DFT results

## Nb4As3(112) surface (space group Cmcm, no. 63)
r2SCAN results
surface energy: 1.7 J/m2

## ullmannite-type NiSbSe(201) surface, no spin
r2SCAN+rVV10 results
surface energy: 0.8 J/m2

## ScIn2(110) surface (space group Cmmm, no. 65)
r2SCAN+rVV10 results
surface energy: 1.2 J/m2

## Ba2CuO3(110) surface (space group Immm, no. 71)
r2SCAN results
surface energy: 0.6 J/m2

## CePdSb(10-12) surface (space group P6_3/mmc, no. 194)
r2SCAN results
surface energy: 0.8 J/m2

## NaSn4Se5(100) surface (space group I4/m, no. 87)
r2SCAN+rVV10 results
surface energy: 0.3 J/m2

## Ta2N3(201) surface (space group P2_1/m, no. 11)
r2SCAN results
surface energy: 2.1 J/m2

## SrSm2FeSe5(001) surface (space group I4/mcm, no. 140)
r2SCAN results
surface energy: 0.5 J/m2

## Cu3Ir3S8(01-15) surface (space group R-3m, no. 166)
r2SCAN results
surface energy: 0.7 J/m2

## Li2SbF5(001) surface (space group Cm, no. 8)
r2SCAN results
surface energy: 0.4 J/m2

## CsI2(110) surface (space group I4/mmm, no. 139)
r2SCAN+rVV10 results
surface energy: 0.1 J/m2

## KSr2BiF8(110) surface (space group I4/mmm, no. 139)
r2SCAN results
surface energy: 0.5 J/m2